* Ag5Cu [P4/mmm]: r2SCAN ρ_calc 10.22 g/cc, mean nearest-neighbour distance 2.779 Å, unit-cell parameter a 2.923 Å, unit-cell edge length c 11.46 Å, avg. NN distance at the Ag site (12 neighbors) 2.872 Å
* LuSc3O6 [P3m1]: HSE06 ρ_calc 5.897 g/cc, mean nearest-neighbour distance 2.127 Å, unit-cell parameter a 3.418 Å, unit-cell edge length c 11.29 Å, first-shell ⟨d⟩ at the Sc site 2.205 Å